DFT results

Task: estimate the RPBE//r2SCAN+rVV10 result for the reaction Ti(NMe2)4 → Ti(NMe2)3* + NMe2* (dissociative adsorption) on bare Si(100), with buckled dimers (p(2×2)) (1.18 nm² cell) (remark: not checked against measurements).
Answer: adsorption energy before reaction (negative if bound) -0.75 eV, reaction energy (from the separated reactants to the product) -1.01 eV and reaction energy (from the separated reactants to the product, at the best site found) -1.13 eV